When the point defect Oᵢ× in orthorhombic Co₃NiSi₈ (Cmmm) (24-atom host supercell) is calculated with AM05, the density of states within about 0.4 eV of the Fermi level is 0.230 states/eV per atom. We ran DFT (LDA) on the (110) face of rocksalt PbS (10.4 Å thin film) and found that its surface energy is 0.7 J/m2. We ran DFT (LDA) on 2H-MoS₂ and found that its calculated widest gap near the Fermi level is 0.812 eV and its calculated gap between filled and empty levels is 0.812 eV. When the (110) face of tetragonal SiSe₂ (I-42d) (6.0 Å thin film) is calculated with PBE0@PBE, the electron affinity is 3.7 eV.